* reaction N2H4* → 2 NH2* on Ru(10-15) precovered with 0.6 cymene per nm², 1.69 nm² cell, cymene: p-cymene: RPBE//rev-vdW-DF2 (remark: the search may have missed a lower arrangement of the layer) forward barrier E_a,fwd, referenced to the adsorbed reactant 0.42 eV, reverse reaction barrier with respect to separately adsorbed products 2.92 eV
* C2H2* → 2 CH* reaction on the mixed aluminum/cobalt-terminated CoAl(110) carrying 4.4 AlCl nm⁻², simulation cell of 0.91 nm² in the surface plane: rev-vdW-DF2 (remark: this method missed its lab check on clean surfaces' barriers; the barrier may be too high, as the path starts above the reactants' lowest state) forward barrier E_a,fwd, referenced to the adsorbed reactant 1.76 eV, reverse reaction barrier with respect to separately adsorbed products 1.34 eV, ΔΔE_TS (covered − clean, each vs. gas phase) 0.14 eV
* reaction AlH3(N(CH3)3)* → AlH3* + N(CH3)3* on Al/Rh-terminated RhAl(110) precovered with 15.8 Al per nm², simulation cell of 1.01 nm² in the surface plane: r²SCAN+rVV10//rev-vdW-DF2 (remark: the same calculation in rev-vdW-DF2 missed its lab check on clean surfaces' barriers; the surface itself rearranges; an adsorbed state may be short-lived; the barrier may be too high, as the path starts above the reactants' lowest state) forward barrier E_a,fwd, referenced to the adsorbed reactant 0.83 eV
* elementary step Ir(1,3-cyclohexadiene)* → Ir(cyclo[CH2CHCHCHCHCH])* + H* over Ir(211), chd: 1,3-cyclohexadiene: RPBE//rev-vdW-DF2 (remark: the barrier may be far too high, as the path may not begin at the reactant's lowest pose) forward barrier E_a,fwd, referenced to the adsorbed reactant 0.44 eV
* cleavage of hydrogen from surface-bound CHCHCHC, with CCHCHC and H both staying adsorbed, on Ni2Al3(10-11) terminated by aluminum: RPBE//rev-vdW-DF2 forward barrier E_a,fwd, referenced to the adsorbed reactant 1.77 eV
* fluorine transfer from adsorbed SiCl2F to the Si-terminated HfSi(210) surface (b < c < a setting) to form adsorbed SiCl2: RPBE//rev-vdW-DF2 forward barrier E_a,fwd, referenced to the adsorbed reactant 0.49 eV
* reaction Mo(PhEt)2* → Mo(cyclo[C(CHCH3)CHCHCHCHCH])(PhEt)* + H* on Mo(110) precovered with 0.6 PhEt per nm², 1.75 nm² cell, PhEt: ethylbenzene: optB88-vdW//rev-vdW-DF2 (remark: the same calculation in rev-vdW-DF2 missed its lab check on clean surfaces' barriers) forward barrier E_a,fwd, referenced to the adsorbed reactant 0.43 eV
* reaction AlH(CH3)2* → Al(CH3)2* + H* on Al/Ni-terminated NiAl(110) precovered with 3.7 (Cp) per nm², simulation cell of 1.64 nm² in the surface plane: rev-vdW-DF2 (remark: this method missed its lab check on clean surfaces' barriers; the layer rearranges into a higher form than its reference, and a lower one may exist) forward barrier E_a,fwd, referenced to the adsorbed reactant 0.34 eV